At the revPBE level, a (010) slab of monoclinic TiZrSi₂ (space group P2₁/m) (3.7 Å thick film) (remark: doubtful: it includes the strain energy of another functional's geometry) shows a surface energy per unit area of 1.7 J/m2.
According to PBE+D3(BJ), the (001) surface of AuO2 (space group I41/amd) (11.8 Å film) (remark: doubtful: it includes the strain energy of another functional's geometry) has a surface energy per unit area of 1.4 J/m2.
According to rigid-ion Morse (force field), a (112̄0) slab of rhombohedral Al₂O₃ (space group R3m) (4.5 Å thick film) has a surface energy per unit area of 2.4 J/m2. Measurements on Al2O3 (phase not stated) find a mean surface energy of 0.905 J/m² (polycrystal).
According to DFT-PBEsol, a (112̄0) slab of trigonal ZnSrBaAs₂ (space group P3m1) (4.4 Å thick film) has a surface energy per unit area of 0.6 J/m2.
At the PET-MAD-S 1.6 (machine-learned potential) level, a (010) slab of orthorhombic TiZrHfN₃ (space group Imm2) (6.7 Å thick film) shows a surface energy per unit area of 1.4 J/m2.
According to rev-vdW-DF2, a (010) slab of β-NaFeO2-type InLiSe₂ (8.4 Å thick film) (remark: doubtful: it includes the strain energy of another functional's geometry) has a surface energy per unit area of 0.5 J/m2.
At the DFT-PBEsol level, a (110) slab of orthorhombic GeSiO₄ (space group C222₁) (5.0 Å thick film) shows a surface energy per unit area of 0.6 J/m2.
According to DFT (LDA), a (110) slab of tetragonal Ru₂NbTi (space group P4/mmm) (4.4 Å thick film) (remark: doubtful: it includes the strain energy of another functional's geometry) has a surface energy per unit area of 2.7 J/m2.
According to DFT-r2SCAN, a (112̄0) slab of rhombohedral SbAs (space group R3m) (6.1 Å thick film) has a surface energy per unit area of 0.5 J/m2.
At the DFT-PBEsol level, the (11-20) surface of SnSi3C4 (space group P3m1) (4.8 Å film) shows a surface energy per unit area of 2.4 J/m2.
According to DFT-PBEsol, a (100) slab of rutile-type WO₂ (10.0 Å thick film) (remark: doubtful: it includes the strain energy of another functional's geometry) has a surface energy per unit area of 1.7 J/m2.
According to DFT-PBE, the (110) surface of chalcopyrite CuGaSe2 (space group I-42d) (11.9 Å film) (remark: doubtful: it includes the strain energy of another functional's geometry) has a surface energy per unit area of 0.3 J/m2.
At the MACE-MPA-0 (machine-learned potential) level, a (112̄0) slab of hexagonal CuCo (space group P6̄m2) (7.5 Å thick film) shows a surface energy per unit area of 1.8 J/m2.
According to CHGNet 0.3.0 (machine-learned potential), a (001) slab of monoclinic NbGaO₄ (space group C2/m) (12.6 Å thick film) has a surface energy per unit area of 0.4 J/m2.
At the DFT-PBEsol level, the (010) surface of SiGe2N4 (space group P21/m) (6.0 Å film) shows a surface energy per unit area of 2.3 J/m2.
At the DFT-PBEsol level, a (101̄0) slab of delafossite InCuO₂ (4.8 Å thick film) (remark: doubtful: it includes the strain energy of another functional's geometry) shows a surface energy per unit area of 1.4 J/m2.
At the MACE-MPA-0 (machine-learned potential) level, a (101̄0) slab of trigonal Sn₂CuAu (space group P3̄m1) (3.7 Å thick film) shows a surface energy per unit area of 0.5 J/m2.
According to MACE-MPA-0 (machine-learned potential), a (0001) slab of A-type Lu₂O₃ (17.3 Å thick film) has a surface energy per unit area of 0.7 J/m2.
According to DFT-r2SCAN, a (112̄0) slab of hexagonal W₂CSi (space group P6̄m2) (10.4 Å thick film) has a surface energy per unit area of 2.7 J/m2.
According to DFT-PBE, a (100) slab of tetragonal AlPO₄ (space group I4̄) (5.1 Å thick film) (remark: doubtful: it includes the strain energy of another functional's geometry) has a surface energy per unit area of 0.5 J/m2.
According to PET-OMat-S (machine-learned potential), a (100) slab of orthorhombic WTaSi₄ (space group Cmmm) (6.9 Å thick film) has a surface energy per unit area of 2.0 J/m2.
According to PET-MAD-S 1.6 (machine-learned potential), a (010) slab of orthorhombic TiHf₂N₃ (space group Immm) (6.7 Å thick film) has a surface energy per unit area of 1.4 J/m2.
According to SevenNet-0 (machine-learned potential), the (11-20) surface of Al2NP (space group P3m1) (3.5 Å film) has a surface energy per unit area of 0.5 J/m2.
According to DFT-PBEsol, a (110) slab of tetragonal Al₃Cu (space group P4/mmm) (9.8 Å thick film) has a surface energy per unit area of 1.3 J/m2.